Q: What does r²SCAN give for Co19NiAl15 (space group #79) (remark: the magnetic order is undecided)?
A: The total magnetic moment per atom is 0.4 μ_B/atom.